When ZnSe (F-43m) with Br on 3.12% of the Se sites (6.9×10²⁰ cm⁻³) (periodic array of neutral dopants, at the undoped r2SCAN lattice, site symmetry -43m) is calculated with r2SCAN (remark: not checked against measurements), the mean nearest-neighbor distance of Br is 2.680 Å, the displacement of Br from the lattice site is 0.00 Å and the mean nearest-neighbor distance of the replaced atom in the undoped host is 2.454 Å.